Computed values

Crystal & Case & Method & r_Ta–F (breaking bond) [angstrom] & MBO of the breaking Ta–F bond & r_H–O (breaking bond) [angstrom] & MBO of the breaking H–O bond & Distance between the Ta and O atoms of the bond being made [angstrom] & Mayer bond index for the forming Ta-O bond \\
\hline
gas-phase protolysis transition state [TaF$_5$···CH$_3$C(O)OH]‡ leading to Ta(CH$_3$C(O)O)F$_4$ + HF & singlet path & ωB97X-D3(BJ) & 2.29 & 0.32 & 1.51 & 0.12 & 2.11 & 0.86 \\